Computed values

With HSE06 hybrid DFT, we obtain for Al6NP4As (P3m1) (pressure: 6 GPa) a volume change of -5.495 %.
With PET-OMat-S (machine-learned potential), we obtain for NbNi7 (Fm-3m) a volume per atom of 12 Å³/atom.